Simulation summary

Calculations on CuPt (P4/mmm) with DFT-PBE yield a Drude ħω_p (rms average over x, y and z) of 6.539 eV, a bare in-plane plasma frequency ω_p,ab of 6.798 eV, an intraband plasma frequency ω_p (E ∥ c) of 5.989 eV, a mean ρ_0 × λ over crystal directions of 6.964 10⁻¹⁶ Ω m², a resistivity–mean free path product in the basal plane of 6.176 10⁻¹⁶ Ω m² and an out-of-plane (c-axis) ρλ product of 9.349 10⁻¹⁶ Ω m².

With optB86b-vdW, we obtain for a freestanding sheet of Cu2STe (P4mm) (4 layers) a calculated bandgap energy of 0.00 eV.

With AM05, we obtain for Mg8S7Se (P3m1) a calculated largest energy gap near the Fermi level of 2.676 eV and a calculated HOMO-LUMO energy gap ΔE_HL of 2.676 eV.

Calculations on Zr substituting for La in LaAu (Cmcm) (1 in 12) with DFT (r2SCAN) yield an electronic DOS in a window of about ±0.4 eV centered on the Fermi energy of 0.756 states/eV per atom.